compound	symmetry	system	functional	remark	result
cubic Si	Fd-3m	interstitial manganese atom at the Frank partial dislocation bounding an extrinsic stacking fault, Burgers vector 1/3⟨111⟩, line along ⟨110⟩, fault plane (111), core structure: 5/7 ring, with every atom fourfold, one defect per 15.4 Å of line	r2SCAN	not checked against measurements	charge transition level ε(+1/0) at the dislocation core, relative to the bulk VBM 0.27 eV; +2/+1 charge-state transition energy in the bulk crystal, away from the dislocation, referenced to the bulk valence band edge 0.04 eV; +1/0 charge-state transition energy in the bulk crystal, away from the dislocation, referenced to the bulk valence band edge 0.47 eV
SiC	P63mc	Nb on Si's site at the C core of the basal 30° Shockley partial, 4H polytype, Burgers vector 1/3⟨1-100⟩, line along ⟨11-20⟩, glide plane (0001), core structure: glide set, with its core atoms paired along the line, one defect per 12.3 Å of line	r2SCAN	not checked against measurements	charge transition level ε(+1/0) at the dislocation core, relative to the bulk VBM 0.98 eV; charge transition level ε(0/-1) at the dislocation core, relative to the bulk VBM 1.01 eV; +1/0 charge-state transition energy in the bulk crystal, away from the dislocation, referenced to the bulk valence band edge 1.78 eV; 0/-1 charge-state transition energy in the bulk crystal, away from the dislocation, referenced to the bulk valence band edge 2.43 eV
hexagonal AlN	P63mc	Ti_Al at a c-type screw threading dislocation, screw dislocation, b = [0001], line parallel to b, lowest-energy core configuration found, 1 defect per 10.0 Å of dislocation length	HSE06 on r2SCAN geometries	not checked against measurements	0/-1 charge-state transition energy in the bulk crystal, away from the dislocation, referenced to the bulk valence band edge 4.93 eV
ZnS	F-43m	N on S's site at the Zn core of the 30° Shockley partial, Burgers vector 1/6⟨112⟩, line along ⟨110⟩, glide plane (111), core structure: glide set, unreconstructed, one defect per 15.2 Å of line	r2SCAN	not checked against measurements	0/-1 charge-state transition energy in the bulk crystal, away from the dislocation, referenced to the bulk valence band edge 0.12 eV
cubic GaAs	F-43m	As substituting for Ga at an undissociated screw dislocation, Burgers vector 1/2⟨110⟩, line along ⟨110⟩, core structure: glide set, reconstructed with a double period, one defect per 16.0 Å of line	r2SCAN	not checked against measurements	charge transition level ε(+2/+1) at the dislocation core, relative to the bulk VBM 0.26 eV; charge transition level ε(+1/0) at the dislocation core, relative to the bulk VBM 0.37 eV; charge transition level ε(0/-2) at the dislocation core, relative to the bulk VBM 0.67 eV; +2/+1 charge-state transition energy in the bulk crystal, away from the dislocation, referenced to the bulk valence band edge 0.22 eV; +1/0 charge-state transition energy in the bulk crystal, away from the dislocation, referenced to the bulk valence band edge 0.61 eV
cubic BP	F-43m	N_P substitutional defect at a 30° Shockley partial with P core, Burgers vector 1/6⟨112⟩, line along ⟨110⟩, glide plane (111), core structure: glide set, with its core atoms paired along the line, one defect per 12.8 Å of line	r2SCAN	not checked against measurements; includes the potential of a charged line, which depends on the cell	charge transition level ε(0/-1) at the dislocation core, relative to the bulk VBM 0.32 eV; charge transition level ε(-1/-2) at the dislocation core, relative to the bulk VBM 0.81 eV
cubic InP	F-43m	Mn_In substitutional defect at a 90° Shockley partial with In core, Burgers vector 1/6⟨112⟩, line along ⟨110⟩, glide plane (111), core structure: glide set, with the double-period reconstruction, one defect per 16.7 Å of line	r2SCAN	not checked against measurements	0/-1 charge-state transition energy in the bulk crystal, away from the dislocation, referenced to the bulk valence band edge 0.17 eV
hexagonal GaN	P63mc	Ni_i at a pure-edge threading dislocation with b = 1/3⟨11-20⟩, Burgers vector 1/3⟨11-20⟩, line along [0001], glide plane (1-100), core structure: 5/7 ring, one defect per 10.4 Å of line	r2SCAN	not checked against measurements; an electronic state is unsure	+2/+1 charge-state transition energy in the bulk crystal, away from the dislocation, referenced to the bulk valence band edge 0.76 eV; +1/0 charge-state transition energy in the bulk crystal, away from the dislocation, referenced to the bulk valence band edge 1.49 eV
Ge	Fd-3m	Fe on Ge's site at the 30° Shockley partial, Burgers vector 1/6⟨112⟩, line along ⟨110⟩, glide plane (111), core structure: glide set, with its core atoms paired along the line, one defect per 16.1 Å of line	r2SCAN	not checked against measurements	0/-1 charge-state transition energy in the bulk crystal, away from the dislocation, referenced to the bulk valence band edge 0.04 eV